Computed values

1. LaYCN2O2 (P3m1): HSE06 calculated E_g (direct) 5.157 eV